Calculated properties

formula & case & functional & remark & Eb (>0 bound) vs. interstitial H at 6.6 Å in Si0.75Ge0.25, EF = E_VBM(Si0.75Ge0.25) [eV] \\
\hline
Ti_Si associated with H near the HfO2/SiO2/Si0.75Ge0.25(001) interface, Si0.75Ge0.25 strained to Si & 3.2 Å inside Si0.75Ge0.25 from interface 1, the top Si0.75Ge0.25 (001) surface capped by SiO2 & r²SCAN & one site in one model; the passivant doesn't stay bonded at the defect; includes a wider rearrangement of the stack; not checked against measurements & 1.23 \\